First-principles data

Calculations on ordered MoSe<sub>0.25</sub>Te<sub>1.75</sub> (Pm) with rev-vdW-DF2 yield a cell volume per atom of 24.8 A^3/atom.